DFT results

When calcium-doped o-HfO2 (Pbcn), dopant content 3.12% of cation sites, compensating oxygen-vacancy content 1.56% of oxygen sites (epitaxially strained to the (001) plane of the polar phase at -3% biaxial strain, in its own lowest-energy orientation, single Hf31CaO63 SQS) is calculated with DFT-PBEsol (remark: not checked against measurements), the energy above the polar Pca2_1 film is 20.3 meV per formula unit.

We ran r2SCAN+rVV10 on polar o-ZrO2 with 3.12% of the cations replaced by Ca and 1.56% of the O sites left vacant as compensation (epitaxially strained to the (111) plane of the polar phase at -3% biaxial strain, in its own lowest-energy orientation, single Zr31CaO63 SQS) (remark: not checked against measurements) and found that its energy above the polar Pca2_1 film is -0.5 meV per formula unit.

We ran DFT (LDA) on the antipolar Pbca phase of HfO2 with Mg substituted on 3.12% of the cation sites and 1.56% of the O sites vacant for charge compensation (epitaxially strained to the (111) plane of the polar phase at -1% biaxial strain, in its own lowest-energy orientation, single Hf31MgO63 SQS) (remark: not checked against measurements) and found that its energy above the polar Pca2_1 film is -18.2 meV per formula unit.

We ran DFT (LDA) on barium-doped tetragonal HfO2 (space group P42/nmc) with Ba on 3.12% of its cation sites and compensating vacancies on 1.56% of its O sites (epitaxially strained to the (111) plane of the polar phase at +3% biaxial strain, in its own lowest-energy orientation, single Hf31BaO63 SQS) (remark: the same calculation in r2SCAN+rVV10 missed its lab check; the tetragonal cell is distorted, and is tetragonal only on average) and found that its energy above the polar Pca2_1 film is 10.4 meV per formula unit.

When polar orthorhombic (Pca21) HfO2 (lattice-matched to the polar phase's (011) plane under -3% biaxial strain, in its own preferred orientation by energy) is calculated with DFT (LDA) (remark: not checked against measurements), the energy above the polar Pca2_1 film is 0.0 meV per formula unit.

When polar o-ZrO2 with 6.25% of the cations replaced by Gd and 1.56% of the O sites left vacant as compensation (epitaxially strained to the (111) plane of the polar phase at 0% biaxial strain, in its own lowest-energy orientation, single Zr30Gd2O63 SQS) is calculated with DFT (LDA) (remark: not checked against measurements), the energy above the polar Pca2_1 film is -0.3 meV per formula unit.

We ran DFT (r2SCAN) on polar o-Hf0.5Zr0.5O2 with 3.12% of the cations replaced by Mg and 1.56% of the O sites left vacant as compensation (epitaxially strained to the (111) plane of the polar phase at -1% biaxial strain, in its own lowest-energy orientation, single Zr16Hf15MgO63 SQS) (remark: not checked against measurements) and found that its energy above the polar Pca2_1 film is 0.0 meV per formula unit.

We ran DFT (r2SCAN) on Al-doped monoclinic HfO2 (P21/c) with Al on 6.25% of cation sites and charge-compensating vacancies on 1.56% of O sites (epitaxially strained to the (001) plane of the polar phase at -1% biaxial strain, in its own lowest-energy orientation, single Hf30Al2O63 SQS) (remark: not checked against measurements) and found that its energy above the polar Pca2_1 film is -45.0 meV per formula unit.

We ran r2SCAN+rVV10 on tetragonal Hf0.5Zr0.5O2 (P42/nmc) (epitaxially strained to the (111) plane of the polar phase at 0% biaxial strain, in its own lowest-energy orientation, single Hf16Zr16O64 SQS) (remark: this method missed its lab check) and found that its energy above the polar Pca2_1 film is 54.5 meV per formula unit.

We ran DFT-PBEsol on polar orthorhombic (Pca21) ZrO2 with Sr on 3.12% of the cation sites and compensating vacancies on 1.56% of the O sites (clamped to the polar phase's (001) plane at +3% biaxial strain, in its own lowest orientation, one quasi-random Zr31SrO63 cell) (remark: not checked against measurements) and found that its energy above the polar Pca2_1 film is -22.6 meV per formula unit.

We ran DFT (r2SCAN) on scandium-doped tetragonal ZrO2 (space group P42/nmc) with Sc on 6.25% of its cation sites and compensating vacancies on 1.56% of its O sites (epitaxially strained to the (111) plane of the polar phase at +3% biaxial strain, in its own lowest-energy orientation, single Zr30Sc2O63 SQS) (remark: the same calculation in r2SCAN+rVV10 missed its lab check; the polar phase is strongly distorted; the tetragonal cell is distorted, and is tetragonal only on average) and found that its energy above the polar Pca2_1 film is -9.1 meV per formula unit.

We ran r2SCAN+rVV10 on monoclinic (P21/c) HfO2 with Sr on 3.12% of the cation sites and compensating vacancies on 1.56% of the O sites (clamped to the polar phase's (001) plane at -3% biaxial strain, in its own lowest orientation, one quasi-random Hf31SrO63 cell) (remark: not checked against measurements) and found that its energy above the polar Pca2_1 film is -22.4 meV per formula unit.